DFT results

rev-vdW-DF2 run on transfer of one hydrogen atom from a ligand of adsorbed Ru(acac)3 onto the Ru(0001) surface to leave adsorbed Ru(CH3C(O)CHC(CH2)O)(acac)2, acac: acetylacetonate finished: C-H distance in the transition state (breaking bond) = 1.42 Å, magnitude of the transition state's imaginary frequency (rigid slab) = 741 cm-1, net Bader charge on the adsorbate in the transition state = -1.12 e, zero-point correction to the forward barrier = -0.13 eV